DFT results

Within r2SCAN with semicore states, an O atom (bonded to 1 In, 1 Ga and 1 Zn at 1.84 to 2.04 Å) in a-InGaZnO4 at a low density of 4.75 g/cm³ (defect-free, quenched sample 4) (remark: such values missed their lab check; a learned potential made the glass) is found to have an oxygen-17 quadrupolar coupling C_Q of 4.93 MHz.